amorphous HfO<sub>2</sub> with 6.7×10¹⁴ OH/cm², reaction C3H7O* + H2O → iPrOH + OH* at a full inhibitor layer of isopropanol (bound by iPrOH + OH* → C3H7O* + H2O; 5.0 per nm²), 1.19 nm² supercell; r²SCAN+rVV10 (remark: one patch of a glass that a learned potential made; other bonds change too; the product isn't quite the equation's); r(O–Hf) for the bond formed, product structure 2.18 Å